Within DFT (PBEsol), W<sub>Ta</sub> in TaHfC<sub>2</sub> (No. 166) (dopant: W, 14.3%) is found to have a near-Fermi-level density of states (DOS, window half-width ≈ 0.4 eV) of 0.278 states/eV per atom.
Ti<sub>3</sub>WC<sub>4</sub> (No. 166) was studied in DFT (PBE), where its near-Fermi-level density of states (DOS, window half-width ≈ 0.4 eV) equals 0.286 states/eV per atom.
Hf<sub>Zr</sub> in AlZr<sub>2</sub>N MAX phase (dopant: Hf, 25%) was studied in DFT (PBEsol), where its near-Fermi-level density of states (DOS, window half-width ≈ 0.4 eV) equals 0.365 states/eV per atom.
Within SCAN, BaSrNb2O6 (P4/mmm) is found to have a near-Fermi-level density of states (DOS, window half-width ≈ 0.4 eV) of 0.232 states/eV per atom.
Within r2SCAN+rVV10, neutral Zr<sub>Sn</sub> in A15 SnZr<sub>3</sub> (32-site supercell) is found to have a near-Fermi-level density of states (DOS, window half-width ≈ 0.4 eV) of 1.100 states/eV per atom.
Nb<sub>Zr</sub> (site 4 of 4) in ordered Hf<sub>0.25</sub>Zr<sub>0.5</sub>Ti<sub>0.25</sub>Si (No. 6) (dopant: Nb, 25%) was studied in DFT (PBE), where its near-Fermi-level density of states (DOS, window half-width ≈ 0.4 eV) equals 0.372 states/eV per atom.
S<sub>N</sub> in Ti<sub>2</sub>CN (No. 166) (1 in every 7 substituted) was studied in DFT (PBE), where its near-Fermi-level density of states (DOS, window half-width ≈ 0.4 eV) equals 0.333 states/eV per atom.
Within GFN1-xTB (tight binding), MoW<sub>2</sub>NbSe<sub>8</sub> (No. 44) is found to have a near-Fermi-level density of states (DOS, window half-width ≈ 0.4 eV) of 0.315 states/eV per atom, a VRH shear modulus G of 29.00 GPa, a Young's modulus E in the Hill approximation of 73.40 GPa and a Voigt-Reuss-Hill Poisson ratio ν<sub>VRH</sub> of 0.266.
Neutral V<sub>Ta</sub> in WTaS<sub>2</sub>Se<sub>2</sub> (No. 156) (24-site supercell) was studied in optB88-vdW, where its near-Fermi-level density of states (DOS, window half-width ≈ 0.4 eV) equals 0.259 states/eV per atom.
Cd<sub>Al</sub> (site 2 of 3) in Al<sub>3</sub>Mg<sub>5</sub> (No. 38) (1 in every 24 substituted) was studied in PBE+D3(BJ), where its near-Fermi-level density of states (DOS, window half-width ≈ 0.4 eV) equals 0.407 states/eV per atom.
Within DFT (PBE), Au<sub>Co</sub> in Al<sub>2</sub>CoIr (No. 123) (dopant: Au, 25%) is found to have a near-Fermi-level density of states (DOS, window half-width ≈ 0.4 eV) of 0.353 states/eV per atom, a DOS spin polarization near E<sub>F</sub> of 9.85 %, a net spin magnetic moment per cell of 1.837 μ_B and a maximum atom-resolved spin moment of 0.643 μ_B.
Neutral Cu<sub>Mo</sub> (next to 12 Al) in Al<sub>5</sub>CuMo<sub>2</sub> (No. 123) (32-site supercell) was studied in DFT (PBEsol), where its near-Fermi-level density of states (DOS, window half-width ≈ 0.4 eV) equals 0.231 states/eV per atom.